Calculated properties

SiH2(OH)-Si(OH)3 + HO2⁻ reaction in water (Si–Si bond oxidation, silicon cluster model), extra explicit H2O: 3, etchant: 1 mol/L, reaction type: multistep oxidation / LC-ωPBE-D3(BJ)/SMD//B3LYP-D4 (remark: this method missed its lab check; the change with temperature is unreliable) / log10 of the reaction rate per bond in 1/s from the Eyring equation at 80 °C with 1 M etchant 4.9